r²SCAN gives Sb on Zn's site in MgZn3Se4 (P-43m) (an ordered alloy) an unpaired electron count at charge +2 of 1, an unpaired electron count at charge +1 of 0.0, an unpaired electron count at charge 0 of 1, an unpaired electron count at charge -1 of 0.0, an on-site magnetic moment of Sb in the +2 charge state, integrated over the PAW sphere of 0.09 Bohr magnetons and an on-site magnetic moment of Sb in the 0 charge state, integrated over the PAW sphere of 0.30 Bohr magnetons.

r2SCAN+rVV10 predicts that substitutional Nb on the Al site in cubic In3AlAs4 (P-43m) (atomically ordered alloy) (remark: the spin is unsure) has an unpaired electron count at charge +2 of 0.0, an unpaired electron count at charge +1 of 1, an unpaired electron count at charge 0 of 2, an on-site magnetic moment of Nb in the +1 charge state, integrated over the PAW sphere of 0.73 Bohr magnetons and an on-site magnetic moment of Nb in the 0 charge state, integrated over the PAW sphere of 1.32 Bohr magnetons.

r²SCAN predicts that N on S's site in zinc-blende ZnS (F-43m) has an unpaired electron count at charge 0 of 1 and an unpaired electron count at charge -1 of 0.0.

r²SCAN gives Co at an interstitial site in rhombohedral perovskite LaAlO3 (remark: a lower state may be missing) an unpaired electron count at charge +3 of 2, an unpaired electron count at charge +2 of 1, an unpaired electron count at charge +1 of 0.0, an unpaired electron count at charge 0 of 1, an on-site magnetic moment of Co in the +3 charge state, integrated over the PAW sphere of 1.37 Bohr magnetons and an on-site magnetic moment of Co in the +2 charge state, integrated over the PAW sphere of 0.86 Bohr magnetons.

r2SCAN+rVV10 predicts that substitutional K on the Ga site in tetragonal GaAlSb2 (P-4m2) (atomically ordered alloy) (remark: the spin is unsure) has an unpaired electron count at charge 0 of 2, an unpaired electron count at charge -2 of 0.0 and an on-site magnetic moment of K in the 0 charge state, integrated over the PAW sphere of 0.06 Bohr magnetons.

r2SCAN+rVV10 predicts that substitutional Bi on the Zn site in tetragonal MgZnSe2 (P-4m2) (atomically ordered alloy) has an unpaired electron count at charge +1 of 0.0, an unpaired electron count at charge 0 of 1 and an unpaired electron count at charge -1 of 0.0.

r²SCAN predicts that substitutional Ni on the Hf site in zircon-type HfSiO4 has an unpaired electron count at charge +2 of 0.0, an unpaired electron count at charge -1 of 3, an unpaired electron count at charge -2 of 2, an unpaired electron count at charge -3 of 1, an on-site magnetic moment of Ni in the -1 charge state, integrated over the PAW sphere of 2.00 Bohr magnetons and an on-site magnetic moment of Ni in the -2 charge state, integrated over the PAW sphere of 1.74 Bohr magnetons.

r²SCAN predicts that substitutional Cr on the Y site in rhombohedral YOF (R-3m) has an unpaired electron count at charge +3 of 0.0, an unpaired electron count at charge +2 of 1, an unpaired electron count at charge +1 of 2, an unpaired electron count at charge 0 of 3, an unpaired electron count at charge -1 of 4 and an unpaired electron count at charge -2 of 3.

r²SCAN gives Ti at an interstitial site in MgAl2O4 spinel (Fd-3m) (remark: the spin is unsure; a lower state may be missing) an unpaired electron count at charge +4 of 0.0, an unpaired electron count at charge +3 of 1, an unpaired electron count at charge +2 of 2, an unpaired electron count at charge +1 of 3, an unpaired electron count at charge 0 of 2 and an on-site magnetic moment of Ti in the +3 charge state, integrated over the PAW sphere of 0.88 Bohr magnetons.

r²SCAN predicts that substitutional Li on the C site in orthorhombic Si2CN4 (Aea2) (remark: a lower state may be missing) has an unpaired electron count at charge -2 of 1.

r²SCAN gives Nb on Ba's site in tetragonal BaTiO3 (P4mm) (remark: the perfect host is probably unstable at 0 K; the spin is unsure) an unpaired electron count at charge +3 of 0.0 and an unpaired electron count at charge +2 of 1.

r²SCAN gives substitutional Sb on the Al site in cubic GaAl3P4 (P-43m) (atomically ordered alloy) an unpaired electron count at charge +2 of 0.0, an unpaired electron count at charge +1 of 1, an unpaired electron count at charge 0 of 0.0 and an on-site magnetic moment of Sb in the +1 charge state, integrated over the PAW sphere of 0.10 Bohr magnetons.